First-principles data

Al (Fm-3m), cleavage fracture along a (111) sheet of H_i defects, Γ_H = 7.26 nm⁻² (1 per 2 primitive 2D cells), cell charge q = 0, cleaved between atomic planes spaced by 2.30 Å | r²SCAN | rigid decohesion energy at an opening of 0.25 Å: 0.110 J/m² | rigid decohesion energy at an opening of 0.4 Å: 0.236 J/m² | rigid decohesion energy at an opening of 0.45 Å: 0.279 J/m² | rigid decohesion energy at an opening of 0.65 Å: 0.441 J/m² | rigid decohesion energy at an opening of 0.9 Å: 0.607 J/m² | rigid decohesion energy at an opening of 1.4 Å: 0.852 J/m²
Cu (Fm-3m), decohesion at a (111) layer of selenium atoms substituting for copper, Γ_Se = 4.52 nm⁻² (1 per 4 primitive 2D cells), cell charge q = 0, cleaved between atomic planes spaced by 2.06 Å | r²SCAN | ideal work of separation (rigid, fully separated): 1.993 J/m²
WSi2 (I4/mmm), (112) cleavage, C11b phase, cleavage between adjacent Si layers, interlayer spacing 0.67 Å | r²SCAN | rigid decohesion energy at an opening of 0.15 Å: 0.181 J/m² | rigid decohesion energy at an opening of 0.3 Å: 0.624 J/m² | rigid decohesion energy at an opening of 0.45 Å: 1.216 J/m² | rigid decohesion energy at an opening of 0.6 Å: 1.879 J/m² | rigid decohesion energy at an opening of 0.67 Å: 2.197 J/m² | rigid decohesion energy at an opening of 0.8 Å: 2.784 J/m²
Si (Fd-3m), decohesion at a (111) layer of phosphorus atoms substituting for silicon, Γ_P = 1.95 nm⁻² (1 per 4 primitive 2D cells), cell charge q = 0, cleaved between atomic planes spaced by 2.36 Å | r²SCAN | rigid decohesion energy at an opening of 0.25 Å: 0.245 J/m² | rigid decohesion energy at an opening of 0.45 Å: 0.611 J/m² | rigid decohesion energy at an opening of 0.65 Å: 0.993 J/m² | rigid decohesion energy at an opening of 0.9 Å: 1.422 J/m² | rigid decohesion energy at an opening of 1.4 Å: 2.123 J/m² | rigid decohesion energy at an opening of 2.2 Å: 2.583 J/m²
Co (P63/mmc), cleavage through a sheet of interstitial H in the (0001) plane, 38.25 H per nm² or 2 per primitive cell of the plane, neutral cell, cut between atomic planes 1.98 Å apart | PBEsol | rigid decohesion energy at an opening of 0.25 Å: 0.431 J/m² | rigid decohesion energy at an opening of 0.45 Å: 1.070 J/m² | rigid decohesion energy at an opening of 0.65 Å: 1.725 J/m² | rigid decohesion energy at an opening of 0.9 Å: 2.426 J/m² | rigid decohesion energy at an opening of 1.4 Å: 3.270 J/m² | rigid decohesion energy at an opening of 2.2 Å: 3.668 J/m²
AlN (P63mc), decohesion at a (10-10) layer of phosphorus atoms substituting for nitrogen, wurtzite-type, 1 P per 4 planar primitive cells (1.62 at./nm²), electrically neutral cell, fracture through the 1.79 Å gap between atomic planes, Al and N in the outermost layer of each face | r²SCAN | ideal work of separation (rigid, fully separated): 5.535 J/m²
Ir (Fm-3m), (211) cleavage, split where the atomic layer spacing is 0.78 Å | r²SCAN | rigid decohesion energy at an opening of 0.15 Å: 0.216 J/m² | rigid decohesion energy at an opening of 0.3 Å: 0.709 J/m² | rigid decohesion energy at an opening of 0.45 Å: 1.309 J/m² | rigid decohesion energy at an opening of 0.6 Å: 1.922 J/m² | rigid decohesion energy at an opening of 0.8 Å: 2.683 J/m² | rigid decohesion energy at an opening of 1.05 Å: 3.509 J/m²
Ru (P63/mmc), decohesion at a (0001) layer of scandium atoms substituting for ruthenium, Γ_Sc = 3.95 nm⁻² (1 per 4 primitive 2D cells), cell charge q = 0, cleaved between atomic planes spaced by 2.13 Å | r²SCAN | rigid decohesion energy at an opening of 0.25 Å: 0.400 J/m² | rigid decohesion energy at an opening of 0.45 Å: 1.032 J/m² | rigid decohesion energy at an opening of 0.57 Å: 1.447 J/m² | rigid decohesion energy at an opening of 0.65 Å: 1.726 J/m² | rigid decohesion energy at an opening of 0.9 Å: 2.554 J/m² | rigid decohesion energy at an opening of 1.4 Å: 3.842 J/m²
Rh (Fm-3m), (100) cleavage, split where the atomic layer spacing is 1.90 Å | r²SCAN | rigid decohesion energy at an opening of 1.05 Å: 3.091 J/m² | rigid decohesion energy at an opening of 1.4 Å: 3.915 J/m² | rigid decohesion energy at an opening of 1.9 Å: 4.671 J/m² | rigid decohesion energy at an opening of 2.6 Å: 5.169 J/m² | rigid decohesion energy at an opening of 3.6 Å: 5.385 J/m² | ideal work of separation (rigid, fully separated): 5.440 J/m²
RuAl (Pm-3m), (310) cleavage, cleavage across an interplanar gap of 0.94 Å, exposing Ru and Al atoms on each side | r²SCAN (remark: r2SCAN probably overstates the clean faces' magnetism) | rigid decohesion energy at an opening of 1.4 Å: 3.953 J/m² | rigid decohesion energy at an opening of 1.9 Å: 4.819 J/m² | rigid decohesion energy at an opening of 2.6 Å: 5.457 J/m² | rigid decohesion energy at an opening of 3.6 Å: 5.775 J/m² | ideal work of separation (rigid, fully separated): 5.879 J/m²